First-principles data

Boltzmann equation in r²SCAN+U gives calcite-type iron borate (temperature: 300, grain: 20) (remark: without scattering by spins) a mean lattice thermal conductivity at 300 K by the Boltzmann equation in r2SCAN+U of 17.06 W/(m K), a lattice thermal conductivity in its worst direction at 300 K by the Boltzmann equation in r2SCAN+U of 16.00 W/(m K), a ratio of the best direction's lattice thermal conductivity to the worst's at 300 K by the Boltzmann equation in r2SCAN+U of 1.10 and a mean lattice thermal conductivity in r2SCAN+U at 300 K in grains of 20 nm of 6.9 W/(m K). Boltzmann equation in r²SCAN+U gives Ag<sub>3</sub>In<sub>2</sub>V<sub>3</sub>O<sub>12</sub> [#230] (temperature: 300) a mean lattice thermal conductivity at 300 K by the Boltzmann equation in r2SCAN+U of 1.10 W/(m K), a lattice thermal conductivity in its worst direction at 300 K by the Boltzmann equation in r2SCAN+U of 1.10 W/(m K), a ratio of the best direction's lattice thermal conductivity to the worst's at 300 K by the Boltzmann equation in r2SCAN+U of 1.00 and a mean width of the phonons, as a share of their frequency, in r2SCAN+U at 300 K of 5.9 %. Boltzmann equation in r²SCAN+U predicts that Ag<sub>3</sub>Cu<sub>8</sub>AuO<sub>6</sub> [#12] (temperature: 300) has a mean lattice thermal conductivity at 300 K by the Boltzmann equation in r2SCAN+U of 1.58 W/(m K), a lattice thermal conductivity in its worst direction at 300 K by the Boltzmann equation in r2SCAN+U of 1.32 W/(m K) and a mean width of the phonons, as a share of their frequency, at 300 K by the Boltzmann equation in r2SCAN+U of 3.80 %. Boltzmann equation in r²SCAN+U gives MgV2O3 [P-3m1] (temperature: 300) (remark: without scattering by spins) a mean lattice thermal conductivity at 300 K by the Boltzmann equation in r2SCAN+U of 30.88 W/(m K), a lattice thermal conductivity in r2SCAN+U at 300 K in the worst direction of 22.4 W/(m K) and a ratio of the lattice thermal conductivity in r2SCAN+U at 300 K in the best direction to that in the worst of 1.6.